formula	space group	case	method	remark	isotropic ²⁷Al hyperfine coupling a [MHz]	axial ²⁷Al hyperfine coupling b (A∥ = a + 2b) [MHz]
wurtzite AlN	-	B–Li defect pair (B_Al–Li_Al), charge 0, spin 1, about C1 symmetry, nucleus: Al with 4 N at 1.87 to 1.91 Å, 4.57 Å from the atom with the most spin	DD-PBE0 on HSE06 geometries	the isotropic part lacks core polarization	-12.8	0.48
α-Al2O3	R-3c	N on O's site next to Y on Al's site, charge 0, spin 1/2, about C1 symmetry, nucleus: Al with 5 O at 1.86 to 2.01 Å and 1 N at 1.99 Å, 1.99 Å from the atom with the most spin	HSE06	the isotropic part lacks core polarization	-14.5	1.64